First-principles data

Q: What does r2SCAN+rVV10 give for a film of Fm-3m nickel disilicide (111) on C2/m Ni3Sn4 (100)?
A: The ideal work of separation (W_sep) is 2.48 J/m², the minimum distance across the interface d_min is 2.24 angstrom and the junction contact potential is 0.145 eV.

Task: estimate the r2SCAN+rVV10 result for a film of Pn-3m cuprous oxide (110) on Pm-3m cesium bromide (110).
Answer: ideal work of separation (W_sep) 1.12 J/m², minimum distance across the interface d_min 2.29 angstrom and interfacial dipole shift 1.31 eV

Task: estimate the r2SCAN+rVV10 with HSE06 band edges result for R-3m Sr3P2O8 (01-12) deposited on Ibam Ba2ZnSb2 (011).
Answer: valence-band edge of the film above that of the substrate -4.75 eV and conduction-band edge of the film above that of the substrate 2.17 eV

Task: estimate the HSE06 + SOC result for an indium phosphide/magnesium selenide heterostructure, coherently strained to (110)-oriented In0.3125Ga0.6875As (remark: this method failed a lab check: barrier for electrons).
Answer: conduction-band edge of the second layer above that of the first layer 0.665 eV

Q: What does r2SCAN+rVV10 with HSE06 band edges give for Fm-3m barium oxide (100) deposited on Pmc2_1 AlInN2 (100) [wurtzite (11-20)]?
A: The valence-band edge of the film above that of the substrate is -1.66 eV and the conduction-band edge of the film above that of the substrate is -0.953 eV.

Q: What does dielectric-dependent PBE0 give for amorphous Sc0.6Ti0.4O1.7 deposited on 4H-SiC (remark: a learned potential made the glass)?
A: The theoretical electronic band gap of the insulating layer is 5.23 eV.

Q: What does r2SCAN+rVV10 give for a film of R-3m Bi4Se3 (0001) on P6_3mc beryllium oxide (10-10) (remark: this method failed a lab check: work of separation)?
A: The ideal work of separation (W_sep) is 0.317 J/m².

Q: What does r2SCAN+rVV10 give for a film of P-3m1 lanthanum oxyselenide (01-11) on Pm-3m lead titanate (100)?
A: The ideal work of separation (W_sep) is 1.41 J/m², the minimum distance across the interface d_min is 1.97 angstrom and the interfacial dipole shift is -0.569 eV.

Task: estimate the HSE06 with r2SCAN's spin-orbit shift result for antimony telluride/molybdenum disulfide bilayer.
Answer: theoretical bandgap of the bottom layer 2.07 eV and theoretical bandgap of the top layer 0.718 eV

Task: estimate the r2SCAN+rVV10 with HSE06 band edges result for Cmc21 Cs2S3(110) on P63mc CdS(10-10).
Answer: valence-band edge of the film above that of the substrate 0.933 eV and conduction-band edge of the film above that of the substrate 1.16 eV

Q: What does r2SCAN+rVV10 give for a film of Fdd2 Ba3P4 (010) on F-43m gallium arsenide (110)?
A: The ideal work of separation (W_sep) is 0.879 J/m², the minimum distance across the interface d_min is 2.41 angstrom and the interfacial dipole shift is -1.44 eV.

Q: What does r2SCAN+rVV10 with HSE06 band edges give for Pna2_1 cadmium diphosphide (100) deposited on Fm-3m hafnium oxide (110)?
A: The valence-band edge of the film above that of the substrate is 2.69 eV and the conduction-band edge of the film above that of the substrate is -0.627 eV.

Task: estimate the r2SCAN+rVV10 result for a film of Pnna bismuth tantalate (110) on F-43m boron arsenide (110).
Answer: ideal work of separation (W_sep) 1.92 J/m², minimum distance across the interface d_min 1.41 angstrom and interfacial dipole shift -1.09 eV

Q: What does r2SCAN+rVV10 give for a film of R3m nickel(II) sulfide (11-20) on R3m molybdenum disulfide (0001)?
A: The minimum distance across the interface d_min is 2.33 angstrom.

Task: estimate the r2SCAN+rVV10 result for Ia-3 Sc2O3(100) on P42/nmc HfO2(001), fit 2.
Answer: ideal work of separation (W_sep) 1.83 J/m², minimum distance across the interface d_min 2.10 angstrom and interfacial dipole shift -0.386 eV

Task: estimate the a dielectric-dependent hybrid + SOC result for a Ba0.5Ca0.5Hf0.25Sn0.75O3/lead titanate heterostructure, coherently strained to (001)-oriented Ba0.5Pb0.5TiO3.
Answer: valence-band edge of the first layer above that of the second layer -1.79 eV, theoretical bandgap of the first layer 5.34 eV and theoretical bandgap of the second layer 2.42 eV